1. TiGe2O6 (space group C2): PBE+U (remark: doubtful: it includes the strain energy of another functional's geometry) GeO2–TiO2 mixing energy (P3221 endmembers as reference) -5.906 meV atom⁻¹